Simulation summary

Ir7P4Sc3 (C2/m, No. 12); DFT-r2SCAN; worst-axis ρ0λ: 47.5 ×10⁻¹⁶ Ω m²
LaNiP2Sc (P63mc, No. 186); DFT-r2SCAN; reflectivity for light of wavelength 450 nm: 38 %; reflectivity for light of wavelength 550 nm: 42 %; reflectivity for light of wavelength 633 nm: 43 %; reflectivity for light of wavelength 650 nm: 44 %